DFT results

r²SCAN predicts that orthorhombic KSr$_2$F$_6$ (#71) has an electron effective mass of 4.20 m_0.
r2SCAN+U+rVV10 predicts that monoclinic Mn$_5$FeO$_{12}$ (#12) has an electron effective mass of 1.60 m_0.
r2SCAN+rVV10 predicts that orthorhombic BaSrMgSbAs (#36) has an electron effective mass of 0.43 m_0.
r2SCAN+rVV10 predicts that monoclinic C$_{11}$H$_{16}$O$_2$S$_5$ (#4) has an electron effective mass of 21.00 m_0.
r²SCAN predicts that Sr3CaRe2N6 (P-3m1) has an electron effective mass of 1.50 m_0.
r2SCAN+rVV10 gives orthorhombic Nd$_3$N$_2$SeBr (#62) an electron effective mass of 1.10 m_0.
r2SCAN+U predicts that Mn2Ta2O7 (C2/m) has an electron effective mass of 2.90 m_0.
r²SCAN predicts that cubic TcSeS (#216) has an electron effective mass of 0.42 m_0.
r²SCAN gives cubic LiZrCoSn (#216) an electron effective mass of 2.20 m_0.
r2SCAN+rVV10 gives monoclinic C$_3$H$_5$KN$_4$O$_3$S (#14) an electron effective mass of 9.20 m_0.
r2SCAN+rVV10 gives rhombohedral K$_2$ZnSnBr$_6$ (#146) an electron effective mass of 0.68 m_0.
r2SCAN+U+rVV10 predicts that monoclinic NaMg$_2$MnBr$_8$ (#10) has an electron effective mass of 22.00 m_0.
r²SCAN predicts that Rb2MgHF3 (Immm) has an electron effective mass of 0.76 m_0.
r2SCAN+rVV10 predicts that rhombohedral K$_3$Ce$_3$PaS$_8$ (#166) has an electron effective mass of 10.00 m_0.
r2SCAN+rVV10 gives triclinic C$_{15}$H$_{15}$ClN$_2$O$_3$ (#2) an electron effective mass of 4.60 m_0.
r²SCAN gives rhombohedral NaTaN$_2$ (#166) an electron effective mass of 0.67 m_0.